Simulation summary

1. SrCaAg in I4mm: EV93 electronic DOS in a window of about ±0.2 eV centered on the Fermi energy 0.913 states/eV per atom, average Fermi velocity 3.986 10⁵ m/s
2. SrAu2SnSe4(010) in I222, 11.8 Å film: PBEsol ionization potential 5.11 eV
3. Ta3Nb2CN4 in P3m1, neutral C monovacancy (VC), 40-atom cell: r2SCAN electronic DOS in a window of about ±0.4 eV centered on the Fermi energy 0.236 states/eV per atom
4. W2Co3Pt4 in C2/m: PET-OMat-S (machine-learned potential) volume per atom 14.0 Å³/atom
5. AgCu7 in Fmmm: r2SCAN electronic DOS in a window of about ±0.4 eV centered on the Fermi energy 0.286 states/eV per atom
6. Pb5Sn3S4Se4 in Pmm2, In substituting for Sn (site 3 of 3), 1 in 6: r2SCAN+rVV10+SOC (remark: doubtful: it includes the strain energy of another functional's geometry) substitution energy E_sub -0.03 eV
7. YScIrZn, thin (110)-oriented layer, about 10 Å thick, with Hf for the outermost Sc: WC calculated E_gap 0.00 eV
8. ScCuSe2 in P3m1, (11-20) surface, 11.7 Å film: HISS calculated minimum direct band gap 2.476 eV
9. La2Au3Cu in Pmm2, Au-site Pt (PtAu) (next to 3 Au), 1 in 12: r2SCAN+rVV10 electronic DOS in a window of about ±0.4 eV centered on the Fermi energy 0.652 states/eV per atom
10. AgInBi(100) in Immm, 8.3 Å film: HISS calculated E_gap 0.00 eV
11. CaSnBr4 in C2/m: r2SCAN calculated width of the largest electronic gap close to EF 2.811 eV, calculated highest occupied to lowest unoccupied eigenvalue gap 2.811 eV
12. TaV3Fe4P4 in Pm: MS1 (remark: doubtful: it includes the strain energy of another functional's geometry) ΔH_mix relative to VFeP (Pnma) and TaFeP (Pnma) 4.545 meV atom⁻¹